Calculated properties

Crystal  Space group  Functional  Computed band gap [eV]
Au₅Cu₄Bi  P3m1  r2SCAN meta-GGA  0.00
C₁₆H₂₈N₂S₂Zn  C2  DSH  4.72